First-principles data

r²SCAN on r²SCAN+rVV10 geometries predicts that a free-standing (101) film of 8 cation layers cut from polar orthorhombic (Pca21) HfO2 (polar axis c, with 1 × (F⁻ added on the positive face and H⁺ added on the negative face) per 36 Å² cell) (remark: not checked against measurements) has a surface formation energy (mean of both faces, relative to the crystal and free HF at 0 K) of 1.23 J/m², an E − E<sub>ref</sub> (ref.: bulk monoclinic P21/c with isolated HF at 0 K) of 410.9 meV per cation, a parent bulk phase energy with the monoclinic (P21/c) bulk set to zero of 61.7 meV per cation and a total-energy change per pair of compensating surface charges, relative to the bare film, with HF consumed (negative if favored) of -3.946 eV.